Calculated properties

hydroxylated α-cristobalite SiO₂(101) (single silanols, 4.9 OH/nm²), gain peak (mostly the O-H stretch of hydrogen-bonded OH bonded to Si) in the infrared difference spectrum (after less before, reacting groups only, field normal to the surface, 20 cm-1 line width) of the step In-O-H* + HfCl4 → In-O-HfCl3* + HCl (earlier: InMe3 binds at O-H and loses Me as CH4, then H2O replaces the grafted group's Me with OH, releasing CH4 (twice)), 1.6 nm² cell / r2SCAN+rVV10 (remark: such values missed their lab check in r2SCAN+rVV10; the product may have lower forms) / harmonic normal-mode frequency: 3250 cm^-1
bare Mo(110), band of the symmetric stretch of H bonded to Mo and Si (mixed with the antisymmetric stretch of H bonded to Mo and Si; 2 modes per cell) at the reacting site before the step SiH2Cl* → SiH2* + Cl* (earlier: SiH2Cl2 dissociates at its bond to Cl), 1.1 nm² cell / r2SCAN+rVV10 (remark: not checked against measurements) / IR band intensity per simulation cell (electric field along the surface normal): 35 km/mol
an antiparallel bilayer of CdI2-type ZnBr2 on HfSe2 in AbC BaC stacking, sites lettered from the bottom, anions in capitals, strained to a common lattice / rev-vdW-DF2 with spin-orbit coupling (remark: not checked against measurements) / absolute Γ-point VBM position (referenced to the vacuum above): -5.431 eV / proportion of the valence-band-edge state localised in layer 1 from the bottom: 100 % / proportion of the valence-band-edge state localised in layer 2 from the bottom: 0.00 % / conduction band edge at M with respect to the vacuum level above the slab: -5.117 eV / layer-projected weight of the conduction band minimum (CBM) on layer 1 from the bottom: 99 % / layer-projected weight of the conduction band minimum (CBM) on layer 2 from the bottom: 1 %
amorphous indium tin oxide with In:Sn = 9:1 / DFT-r2SCAN (remark: a learned potential made the glass) / average In–O bond distance: 2.195 Å / average Sn–O bond distance: 2.083 Å
amorphous mixed oxide of indium, gallium and zinc in the atomic proportions 1:3:6, O atom (bonded to 4 Zn; 2.85 Å from the defect) at interstitial H (charge -1; as H on metal; nearest metals Zn at 1.6 Å, Zn at 1.9 Å, Zn at 2.7 Å, Ga at 2.9 Å and Zn at 3.3 Å) / LAK on r2SCAN geometries (remark: such values missed their lab check; a learned potential made the glass; usually not the lowest form at this charge; includes a lasting rearrangement of the glass) / ¹⁷O quadrupole coupling constant (C_Q): 2.75 MHz
two-step thermal ALD cycle Ni(dmap)2 → N₂H₄ depositing Ni on Ni(111), doses: 10 Pa for 2 s then 100 Pa for 10 s, with 5 s purges, dmap: 1-dimethylamino-2-propoxide / a mean-field microkinetic model on optB88-vdW//rev-vdW-DF2 (worse than guessing on published processes) (remark: this model missed its lab check; the model has no sink for the precursor's carbon, so any that stays limits growth; saturation is unsure, as dense layers rebuild the surface; unlimited, CVD-like growth from an endless supply of gas, with solid C favoured) / net Ni growth per cycle at 400 °C: 80 atoms/nm²
reconstructed amorphous InGaZnO₄ with OH, then OH replaced by Br at 6.9 per nm², recoil ejection of InBr from the surface, kick along the outward normal to the group InBr as a whole, which has 3 In-O and 2 In-Br bonds to the surface and whose In lies 1.83 Å below the highest atom, 1.16 nm² cell at 0 K, one trajectory after a recoil of 8.896 eV, the departing fragment being the kicked atoms with any ligands that hung on them, less any that have broken away / r2SCAN molecular dynamics (remark: a learned potential made the glass) / restoring (binding) force on the ejecting fragment at 197.04 fs: 0.48 eV/Å / restoring (binding) force on the ejecting fragment at 248.04 fs: 0.49 eV/Å / restoring (binding) force on the ejecting fragment at 305.03 fs: 0.58 eV/Å / restoring (binding) force on the ejecting fragment at 374.03 fs: -0.61 eV/Å / restoring (binding) force on the ejecting fragment at 437.03 fs: 0.54 eV/Å
the aqueous cleavage of the Si-O bond of Si(OH)2-O in the ring Si(OH)2O(SiH2O)4 (a cluster model of SiO2) by OH⁻ with N(CH3)4⁺, 3 further explicit waters, etchant at 1 mol/L, its parts already together, associative path / ωB97M-V/SMD//B3LYP-D4 (remark: this method missed its lab check) / electronic energy of the reactant complex relative to the isolated reactants: -108.3 kJ mol⁻¹ / TS1 electronic energy relative to infinitely separated reactants (Si-O bond forming, H transferring): -53.8 kJ mol⁻¹ / ΔE_elec of the intermediate (adduct) vs. separated reactants: -111.4 kJ mol⁻¹ / electronic energy of the second saddle point (Si-O breaking) relative to the separated-reactant asymptote: -76.3 kJ mol⁻¹ / electronic energy ΔE of the product complex referenced to the free reactants: -110.0 kJ mol⁻¹